compound; space group; case; method; remark; result; experimental value
Cs2GeCl4Br2; I4/mmm; -; HSE06 hybrid DFT; without LO-TO splitting; highest Γ-point phonon frequency 297 cm⁻¹; -
B₅N₂P₂As; No. 160; -; HSE06 hybrid DFT; -; "computed minimum direct energy gap 1.317 eV; reciprocal of the direction-averaged inverse hole effective mass 0.315 mₑ"; -
LaSbO₄; No. 15; -; DFT (PBEsol); -; volume 14.1 A^3/atom; -
BaAg₂SiSe₄; No. 23; -; DFT (PBEsol); -; computed VBM–CBM gap 0.24 eV; BaAg2SiSe4 (tetragonal, I-42m): band gap 1.83 eV
Ti6InSn; P-6m2; -; r2SCAN meta-GGA; -; average DOS within approximately ±0.2 eV of the Fermi level 0.823 states/eV per atom; -
Y₂ScSi₆; No. 191; -; HSE06 hybrid DFT; -; lowest q = 0 optical phonon frequency ν_opt (minus sign if imaginary) 52.08 cm⁻¹; -
SrAgIn2Ge; I4mm; -; DFT (PBEsol); -; lowest q = 0 optical phonon frequency ν_opt (minus sign if imaginary) 64.35 cm⁻¹; -
GaAlAsSb; Pmc21; -; TASK; -; electron effective mass 0.13 mₑ; -
MgFe₂O₃; No. 12; at 3 gigapascals; r2SCAN meta-GGA; not the ground state; magnetic moment 0.00 μB per atom; -
In₄Al₂As₃P₃; No. 156; -; HLE17; -; electron effective mass 0.09 mₑ; -
NaMgRhH₆; No. 216; -; r2SCAN meta-GGA; -; volume 8.7 A^3/atom; -
RbLiSnCl₆; No. 149; (0001) plane strained biaxially by -0.8%; DFT (PBEsol); -; "strain energy per atom 0.321 meV/atom; average in-plane normal stress (+ tensile, − compressive) -0.220 GPa"; -